At the LDA level, Sc₄AgAuHgAl [C2/m, No. 12] (remark: doubtful: it includes the strain energy of another functional's geometry) shows a mixing energy relative to Sc₄Ag₂HgAl and Sc₄Au₂HgAl in the R3̄m structure of -2.120 meV/atom.